Computed values

silicon grown at 900 °C with gallium and tin doping concentrations of 10^20.16 and 10^20.1 cm⁻³ by VASP (PBEsol with hybrid band edges) -> log₁₀ of the free-hole density n_h in cm⁻³ 20.16, supersaturation in energy terms 0.332 eV
tetragonal LuCuGa3 [I4mm] by BEEF-vdW -> magnetization M 0.00 μ_B/atom
Ag/Pd(100) grown at +2% strain, 405 K and 100 ML s⁻¹ by PBE barriers and bonds in kinetic Monte Carlo -> log10 of the number of islands per cm² 12.88, bare area fraction of the seed at θ = 1 ML 6.03 %
trigonal TiBrCl [P-3m1] by HSE06+D3 -> magnetization M 0.00 μ_B/atom